Calculated properties

(010)-oriented InAlN2 surface [Pmc2_1], thickness t = 5.8 Å by PBE → electron affinity 4.01 eV